bare TiN(100), reaction [C4H9S]* + RuCpEt(CO)2 → [C4H9S]Ru(C5H5)Et(CO)* + CO (RuCpEt(CO)2 = dicarbonyl(cyclopentadienyl)(ethyl)ruthenium) at a full inhibitor layer of butanethiol (bound by BuSH → C4H9S* + ½ H2; 5.6 per nm²), less one molecule per cell,, 1.78 nm² cell / r²SCAN+rVV10 (remark: not checked against measurements; a higher saddle may lie on the way; from a constrained structure, not a true saddle; its electronic state is in doubt; the reference layer relaxed to a lower form) / Ea from the adsorbed state: 3.35 eV
non-crystalline SiO2 with 4.1 surface OH groups per square nanometer, reaction O-[C5H10F3Si]* + MoO2Cl2 → O-MoOCl2(O[C5H10F3Si])* at a full inhibitor layer of (dimethylamino)dimethyl(3,3,3-trifluoropropyl)silane (bound by SiMe2(C2H4CF3)(NMe2) + H* → SiC5H10F3* + C2H7N; 2.1 per nm²), 1.45 nm² cell, gas at 10 Pa / transition-state theory on r²SCAN+rVV10 (remark: not checked against measurements; an unconfirmed saddle; one patch of a glass that a learned potential made; the slab has a lower form; with estimated vibrations) / log10 of the attempt frequency for reaction from the adsorbed state in s⁻¹ at 400 °C: 11.6 / base-10 logarithm of the unimolecular rate constant from the adsorbed state in s⁻¹ at 400 °C: -1.9
non-crystalline HfO2 with 6.7 surface OH groups per square nanometer, reaction O-H* + Y(MeCp)3 → O-Y(MeCp)2* + MeCpH (Y(MeCp)3 = tris(methylcyclopentadienyl)yttrium) at a full inhibitor layer of (dimethylamino)trimethylsilane (bound by SiMe3(NMe2) + H* → SiC3H9* + C2H7N; 2.5 per nm²), 1.19 nm² cell, gas at 10 Pa / transition-state theory on ωB97M-V//r²SCAN+rVV10 (remark: not checked against measurements; a surface atom is drawn up, over an unknown barrier; one patch of a glass that a learned potential made; with estimated vibrations) / Arrhenius activation energy for product desorption into the gas phase at 250 °C: 0.59 eV / decadic logarithm of the rate constant for release of the gaseous product from the surface in s⁻¹ at 250 °C: 11.4
Ru (0001), bare, reaction Mn(EtCp)2 → Mn(EtCp)* + EtCp* (Mn(EtCp)2 = bis(ethylcyclopentadienyl)manganese), 1.01 nm² cell, gas at 10 Pa / transition-state theory on optB88-vdW//r²SCAN+rVV10 (remark: r2SCAN+rVV10 missed its lab check on sticking probabilities; crowded by its periodic images; from a constrained structure, not a true saddle; the adsorbed molecule has a nearly broken bond; the gas's spin state is unsure; with estimated vibrations) / log10 of the net rate per site in s⁻¹ at 150 °C, ignoring competing reactions: 4.2 / log10 of the net rate per site in s⁻¹ at 250 °C, ignoring competing reactions: 4.2 / log10 of the net rate per site in s⁻¹ at 350 °C, ignoring competing reactions: 4.1 / log10 of the net rate per site in s⁻¹ at 450 °C, ignoring competing reactions: 4.1
Cu (111), bare, reaction SiH3(NSi2H6) → SiH2(NSi2H6)* + H* at a full inhibitor layer of aniline (bound by aniline → C6H6N* + ½ H2; 5.4 per nm²), less one molecule per cell,, 1.48 nm² cell / r²SCAN+rVV10 (remark: not checked against measurements; an unconfirmed saddle; the top may be a constrained point on the way into the layer) / TS energy relative to separated reactants: -0.03 eV / Ea from the adsorbed state: 0.30 eV / shift of the transition-state energy by the inhibitor, inhibited less uninhibited surface, each at its best site: 1.26 eV
W (110), bare, reaction [C4H9S]* + HfCpCl3 → Cl* + [C4H9S]Hf(C5H5)Cl2 (HfCpCl3 = trichloro(cyclopentadienyl)hafnium) at a full inhibitor layer of butanethiol (bound by BuSH → C4H9S* + ½ H2; 6.1 per nm²), less one molecule per cell,, 1.48 nm² cell / optB88-vdW//r²SCAN+rVV10 (remark: not checked against measurements; from a constrained structure, not a true saddle; the reference layer relaxed to a lower form) / TS energy relative to separated reactants: 1.26 eV / Ea from the adsorbed state: 1.92 eV